We ran PBEsol on HSE06 geometries on the Cl–Nb complex (Cl$_\text{O}$–Nb$_\text{Zr}$) in monoclinic zirconium dioxide (charge 0, spin 1, on the O site with 3 Zr at a mean 2.09 Å, about C1 symmetry, nucleus: Nb with 6 O at 2.11 to 2.24 Å and 1 Cl at 2.36 Å, part of the defect and with the most spin) (remark: transition-metal guests' couplings missed their lab check; the orbital term is left out, and may be large) and found that its dipolar ⁹³Nb hyperfine coupling T (A∥ = A$_{iso}$ + 2T) is 23.0 MHz.